Simulation summary

| Compound | Case | Theory | Remark | log10 of the site-normalised net rate (s⁻¹) at 150 °C, parallel reactions not considered | log10 of the site-normalised net rate (s⁻¹) at 250 °C, parallel reactions not considered | log10 of the site-normalised net rate (s⁻¹) at 350 °C, parallel reactions not considered |
|---|---|---|---|---|---|---|
| OH-terminated amorphous SiO$_{2}$ (4.1 OH nm⁻²) | reaction O-H* + Ru(cymene)(chd) → O-Ru(cymene)(chd·H)* (Ru(cymene)(chd) = (1,3-cyclohexadiene)(p-cymene)ruthenium) at a full inhibitor layer of acetic acid (bound by AcOH + OH* → C2H3O2* + H2O; 3.4 per nm²), less one molecule per cell,, lateral cell area 1.45 nm², under 10 Pa of gas | transition-state theory on rev-vdW-DF2//r2SCAN+rVV10 | not checked against measurements; an unconfirmed saddle; one patch of a glass that a learned potential made; the product can fall back, so it assumes a further step that takes 1 s; the slab has a lower form; with estimated vibrations | -16.4 | -16.4 | -16.4 |